DFT results

Rh(CH2CHCH2)2* → Rh(CH2CHCH2)* + CH2CHCH2* on Si-terminated RhSi(011) (MnP type, lattice parameters b < a < c); r2SCAN+rVV10//rev-vdW-DF2 (remark: the same calculation in rev-vdW-DF2 missed its lab check); forward barrier Ea,fwd, referenced to the adsorbed reactant: 0.57 eV
reaction SiH3Cl* → SiH2Cl* + H* on Ru/Si-terminated CsCl-type RuSi(110); harmonic transition-state theory on optB88-vdW//rev-vdW-DF2 (remark: the same calculation in rev-vdW-DF2 missed its lab check on barriers; it probably has a faster way to split); log10 of the forward rate constant in s⁻¹ at 200 °C: 10.4; log10 of the forward rate constant in s⁻¹ at 300 °C: 10.9; log10 of the forward rate constant in s⁻¹ at 400 °C: 11.3; lg(k_rev/s⁻¹) at 300 °C, site-normalised, unit coverages: 10.0; log10 of the fraction of gas-phase collisions with the surface that lead to reaction at 300 °C: 0.0
a-InGaZnO4 cooled at a rate of 270 × 10¹² K/s, O atom (bonded to 1 Ga and 3 Zn; to 1 Ga and 2 Zn without the defect; 3.19 Å from the defect) at an O vacancy holding one H (charge +1; as H on metal; the missing O was bonded to 1 In and 2 Zn; nearest metals Zn at 1.8 Å, In at 2.2 Å, Zn at 2.3 Å, In at 2.8 Å and Ga at 3.1 Å); HSE06 on r2SCAN geometries (remark: such values missed their lab check; a learned potential made the glass; includes a lasting rearrangement of the glass); C_Q(¹⁷O): -3.91 MHz
uncovered (0001) face of ruthenium, Cl atom (in ClIn; bonded to In) of reacted InCl3 (split into ClIn (on Ru) and 2 × Cl (on Ru)), coverage = 0.99/nm2; r2SCAN on r2SCAN+rVV10 geometries (remark: other products may be lower); initial-state Bader charge of Cl (no core hole): -0.56 e
isolated neutral S–Te atom pair, lowest-energy state found, zero impact parameter, as a function of c.m. collision energy; scalar-relativistic PBE0 (remark: not checked against measurements; the basis may hold a barely bound electron too tightly); internuclear separation at closest approach for E = 3000 eV: 0.3896 Å
Cl in place of one Si atom in the top plane of the Si/Ti-terminated C54-TiSi2(131) surface, lattice constants ordered a < b < c, chlorine displaced from the site upon relaxation; RPBE on rescaled rev-vdW-DF2 geometries (remark: the same calculation in rev-vdW-DF2 missed its lab check on pure metals); substitution energy ΔE_sub (Cl source: HCl gas minus 0.5 H2, Si sink: solid Si): -1.27 eV; segregation energy relative to the equivalent site 4.6 Å below the surface (negative if this site is favored): -3.56 eV
Al3O3N in the amorphous state, reaction Al-O + H2O → Al-OH + H-O of one molecule with one Al-O bond, for one typical Al–O bond of length 1.79 Å, Al bound to 2 O and 2 N, departing O bound to 3 Al, Al–O–Al angles of 89° and 131° to this bond; r2SCAN+rVV10 (remark: a learned potential made the glass; other bonds change too); ΔZPE of the pre-reaction complex (vs. free molecule + bare glass): 0.13 eV
clean (110) facet of Mo, tetrakis(dimethylamido)hafnium adsorbed on a full inhibitor layer of aniline (bound by aniline → C6H6N* + ½ H2; 2.6 per nm²), 1.54 nm² periodic slab model; r2SCAN+rVV10 (remark: not checked against measurements); ΔE_ads for the molecularly adsorbed state (negative = stable): -0.89 eV
gas-phase unimolecular decomposition of the WCl2(OH) cation to the WCl2 cation and neutral OH; ωB97M-V//ωB97X-D3(BJ) (remark: not checked against measurements; a ground state's spin is unsure); dissociation energy D_0: 5.19 eV
TiO2 in the rutile structure with Al on 2 of the Ti sites and 1 O site left vacant in 16 formula units, lowest-energy ordering sampled, (101) thin film, 50% of the misfit with SnO2 accommodated elastically, P1 structure, undistorted rutile axes; LDA (remark: the same calculation in PBEsol on the r2SCAN+rVV10 structure missed its lab check; the rutile cell can't hold a distortion that may lower it; for one orientation of the dopants); clamped-ion permittivity ε∞,a: 6.05; high-frequency relative permittivity ε∞ in the b direction: 6.06; optical-frequency dielectric constant for E ∥ c: 7.54
uncovered (111) face of rhodium, W atom (in Cl5W; bonded to 5 Cl, and to 3 Rh of the surface) of reacted WCl6 (split into Cl5W (on Rh) and Cl (on Rh)), coverage = 1.01/nm2; RPBE ΔSCF on r2SCAN+rVV10 geometries (remark: its lab check passed, but had no case like this; its calibration, in a metal, may not carry over; other products may be lower; less sure for a transition metal in a compound); W 4f7/2 binding energy (referenced to the Fermi level, calibrated to one measured line): 32.33 eV
In-Ga-Zn oxide (amorphous, 2:1:1 metal atomic ratio), O atom (bonded to 2 In, 1 Ga and 1 Zn; 3.84 Å from the defect) at an O vacancy (charge +2; the missing O was bonded to 4 In; nearest metals In at 2.1 Å, In at 2.5 Å, In at 2.6 Å, In at 2.7 Å and Zn at 3.6 Å); r²SCAN (remark: such values missed their lab check; a learned potential made the glass); C_Q(¹⁷O): 2.48 MHz; quadrupole asymmetry parameter η: 0.35
Rh2Si (space group Pnma), Rh self-interstitial, two Rh atoms sharing one Rh site, pair axis roughly ∥ ⟨010⟩; PBEsol + dilute-defect thermodynamics (remark: not checked against measurements); effective formation energy at 300 °C in the stoichiometric crystal: 4.33 eV; E_f^eff (300 °C, 0.2 at.% excess Rh): 3.81 eV; E_f^eff (300 °C, 0.2 at.% excess Si): 5.20 eV
methyl-terminated amorphous SiO2 with residual OH (2.8 Si-CH3 and 1.4 OH per nm²), a model of SiOCH, reaction O-H* + SiMe2(nOct)(NMe2) → O-SiMe2(nOct)* + HNMe2 (SiMe2(nOct)(NMe2) = (dimethylamino)dimethyl(octyl)silane), 2.90 nm² supercell, gas pressure 10 Pa; transition-state theory on optB88-vdW//r2SCAN+rVV10 (remark: not checked against measurements; one patch of a glass that a learned potential made; the slab may have a lower form); log10 of the rate coefficient for desorption of the gaseous product in s⁻¹ at 250 °C: 12.1
clean (0001) facet of Co, reaction MoOF4 → MoF4* + O*, 0.84 nm² supercell, gas pressure 10 Pa; transition-state theory on optB88-vdW//r2SCAN+rVV10 (remark: r2SCAN+rVV10 missed its lab check on sticking probabilities; a higher saddle may lie on the way; a lower path may exist; a structure isn't fully relaxed; the adsorbed molecule has a nearly broken bond; the product can fall back, so it assumes a further step that takes 1 s; with estimated vibrations); lg(r_net / s⁻¹) per site, competing pathways excluded, T = 150 °C: 0.1; lg(r_net / s⁻¹) per site, competing pathways excluded, T = 250 °C: -1.8; lg(r_net / s⁻¹) per site, competing pathways excluded, T = 350 °C: -3.6; lg(r_net / s⁻¹) per site, competing pathways excluded, T = 450 °C: -4.9
the gas-phase reaction Si5H12 → Si(SiH3)3 + SiH3; a collision-limit estimate on PBE0-D3(BJ) (remark: not checked against measurements); log10 k∞ (s⁻¹), upper bound, 200 °C: -13.8; log10 k∞ (s⁻¹), upper bound, 300 °C: -8.0; log10 k∞ (s⁻¹), upper bound, 400 °C: -4.0
Hg2AsF6 (space group C2/m), r²SCAN meta-GGA geometry, axes labelled b, c, a from longest to shortest; r2SCAN with spin–orbit coupling + Boltzmann transport with a constant mean free path (remark: not checked against measurements; without dispersion, so weakly bound layers or chains may lie too far apart); Δρ⊥/ρ0 (orbital, averaged over three axes, Bλ = 100 T·nm): 0.22 %; Δρ⊥/ρ0 (orbital, averaged over three axes, Bλ = 1000 T·nm): 22 %; orbital Δρ/ρ (B ∥ I, three-axis average, Bℓ = 100 T nm): 0.009 %; orbital Δρ/ρ (B ∥ I, three-axis average, Bℓ = 1000 T nm): 0.51 %
ZnO (space group P6_3mc), hexagonal wurtzite, shear plane (11-20), shear direction [0001], cell otherwise free to deform; HSE06 on r2SCAN geometries (remark: past the first instability in r2SCAN; on a coarse k-mesh that may miss the band edges); bandgap at the r2SCAN peak stress: 2.15 eV
Ge (space group Fd-3m), 30° Shockley partial dislocation with an H interstitial, Burgers vector 1/6⟨112⟩, line along ⟨110⟩, glide plane (111), core structure: glide set, with its core atoms paired along the line, one defect per 16.1 Å of line; r²SCAN (remark: this method missed its lab check in Si); binding energy to the dislocation (positive = attractive) at a Fermi level 0.09 eV above the VBM: 0.66 eV; binding energy to the dislocation (positive = attractive) at a Fermi level 0.23 eV above the VBM: 0.78 eV
CO adsorbed on hydroxylated anatase TiO2(001), with 4.7 terminal OH per nm², coverage 0.78 per nm², intact; r2SCAN+rVV10 (remark: the real surface's reconstruction is left out); q_ads (Bader, net): 0.02 e; adsorption-induced vacuum level shift: -0.06 eV
gas-phase reaction XeF2 → XeF + F; r2SCAN-D4//PBE0-D3(BJ) (remark: not checked against measurements); bond strength as the dissociation enthalpy at T = 298 K: 242.7 kJ mol⁻¹
2H-WSe2 (space group P6_3/mmc), Ta–N defect pair (Ta_W–N_Se), 2H polytype, at the measured lattice, charge -1, Cs symmetry, local vibrational mode: the 2nd highest of 4; r²SCAN; wave number within the harmonic approximation: 588 cm-1; harmonic frequency ω with nitrogen-15 substituted for the defect's nitrogen-14 atom: 569 cm-1
B19 AuCd (space group Pmma), r2SCAN-relaxed structure, b < a < c; r2SCAN with spin–orbit coupling; ρ₀λ product along a (constant mean free path approximation): 9.02 ×10⁻¹⁶ Ω m²; b-axis ρ₀λ figure of merit in the constant-mean-free-path approximation: 9.49 ×10⁻¹⁶ Ω m²; resistivity–mean free path product for transport along c, constant-λ approximation: 9.86 ×10⁻¹⁶ Ω m²; resistivity times electron mean free path (same λ for all states, from the directional mean of the conductivity): 9.45 ×10⁻¹⁶ Ω m²
aqueous SiF3-OSi(OH)3 + H3PO4 + H3O⁺ reaction (Si–O cleavage, SiO2 cluster model), 3 further explicit waters, etchant at 1 mol/L, its parts already together, a second alternative to the lowest path found, associative path; ωB97M-V/SMD//B3LYP-D4 (remark: this method missed its lab check); overall free-energy barrier ΔG‡ (25 °C, largest climb from the reactants or any earlier minimum): 57.4 kJ mol⁻¹